DFT results

Compound, Space group, Functional, Remark, Result
I41/a CaMoO4(001) on I41/a CaWO4(001), -, r2SCAN+rVV10 with HSE06 band edges, -, VBO (film relative to the substrate) 0.0895 eV; CBO (film relative to the substrate) -0.672 eV
LiCuS, P6₃/mmc, r2SCAN, -, modulus of rigidity 16 GPa; E-modulus 45 GPa
RuO₂(110)/single-layer PtSe₂ junction, -, r2SCAN+rVV10 with HSE06 band edges, "this method failed a lab check: a barrier's change between two contacts, against spectra", Ec − EF at the interface 1.17 eV; EF − Ev at the interface 0.575 eV
"Fm-3m SrF2(110) on Pnma SrGd2O4(001), fit 2", -, r2SCAN+rVV10 with HSE06 band edges, 4f levels left out, VBO (film relative to the substrate) -3.63 eV; CBO (film relative to the substrate) 0.358 eV
CdI2-type PdTe₂(0001) on top of tetragonal SnO₂(110), -, r2SCAN+rVV10, this method failed a lab check: work of separation, ideal work of separation 0.647 J/m^2
"bct In(110) on top of scheelite-type CaWO₄(001), coincidence cell 2", -, r2SCAN+rVV10, this method failed a lab check: work of separation, ideal work of separation 0.355 J/m^2
F-43m ZnSe(110) on P-4m2 HgCdTe2(100) [zincblende (110)], -, r2SCAN+rVV10, -, ideal work of separation 0.165 J/m^2; minimum interfacial distance 2.73 Å; dipole potential step across the interface 0.281 eV
"SiO₂(001) [P4₁2₁2] on triclinic HfZrO₄(001) [baddeleyite (001)], coincidence cell 2", -, r2SCAN+rVV10 with HSE06 band edges, -, VBO (film relative to the substrate) -1.09 eV; CBO (film relative to the substrate) 1.10 eV
R-3m CuAlO2(01-12) on Imma Zn2SnO4(010) [spinel (110)], -, r2SCAN+rVV10, -, ideal work of separation 1.38 J/m^2; minimum interfacial distance 1.85 Å; dipole potential step across the interface -0.132 eV
L12 ThRh₃(110) on top of trigonal CaMg₂Bi₂(0001), -, r2SCAN+rVV10, -, minimum interfacial distance 2.54 Å; dipole potential step across the interface 1.12 eV
Fm-3m Ar(111) on I41/amd ThSiO4(100), -, r2SCAN+rVV10 with HSE06 band edges, -, VBO (film relative to the substrate) -3.18 eV; CBO (film relative to the substrate) 0.425 eV
a-SiO₂/Sr₃Pt interface, -, r2SCAN, a learned potential made the glass, EWF 2.89 eV; electrode work function (WF) after interface cleavage 2.57 eV
tetragonal Ba₃TiS₅(001) on top of cubic SrTiO₃(100), -, r2SCAN+rVV10, -, ideal work of separation 1.11 J/m^2; minimum interfacial distance 2.25 Å; dipole potential step across the interface -1.41 eV
Fm-3m LiI(100) on I-42d MgSiAs2(101), -, r2SCAN+rVV10, -, ideal work of separation 0.288 J/m^2; minimum interfacial distance 2.53 Å; dipole potential step across the interface -0.923 eV
F-43m GaSb(111)A on Immm CsO(010), -, r2SCAN+rVV10 with HSE06 band edges, -, VBO (film relative to the substrate) 1.56 eV; CBO (film relative to the substrate) -1.05 eV
"cubic ZnTe(110) on rhombohedral RbHoSe₂(0001), coincidence cell 2", -, r2SCAN+rVV10 with HSE06 band edges, 4f levels left out, VBO (film relative to the substrate) -2.13 eV; CBO (film relative to the substrate) -2.66 eV